* reaction Ru(hfac)2(CO)2* → Ru(CF3C(O)CC(CF3)O)(hfac)(CO)2* + H* on Ru(0001) precovered with 5.0 O per nm², 1.59 nm² cell, hfac: hexafluoroacetylacetonate: optB88-vdW//rev-vdW-DF2 (remark: the same calculation in rev-vdW-DF2 missed its lab check on clean surfaces' barriers; the barrier may be too high, as the path starts above the reactants' lowest state) activation barrier from the adsorbed reactant 1.41 eV, energy of the transition state less that on the clean surface, both relative to the gas 1.28 eV
* H2* dissociation to 2 H* on Rh(211) pre-covered with 7.5 O atoms/nm², in-plane cell area 1.07 nm²: optB88-vdW//rev-vdW-DF2 (remark: the same calculation in rev-vdW-DF2 missed its lab check on clean surfaces' barriers) activation barrier from the adsorbed reactant 0.05 eV, reverse activation barrier from the separately adsorbed products 0.31 eV, energy of the transition state less that on the clean surface, both relative to the gas 0.31 eV
* the reaction Ir(Me-amd)(CO)2* → Ir(CO)2* + Me-amd* on Ir(111) precovered with 6.2 CH3 per nm², 1.61 nm² cell, Me-amd: N,N'-dimethylacetamidinate: r2SCAN+rVV10//rev-vdW-DF2 (remark: the same calculation in rev-vdW-DF2 missed its lab check on clean surfaces' barriers; a lower path may have been missed; the saddle is mainly another motion than the bond's breaking) activation barrier from the adsorbed reactant 1.01 eV, energy of the transition state relative to the gas-phase reactant -1.38 eV
* CH3CH2OH* dissociation to CH3CHOH* + H* on (CH3)3CN/Mo(110) with 2.9 (CH3)3CN species/nm², in-plane cell area 1.75 nm²: RPBE//rev-vdW-DF2 (remark: the reactant is unbound in this method, so this means little) activation barrier from the adsorbed reactant 1.07 eV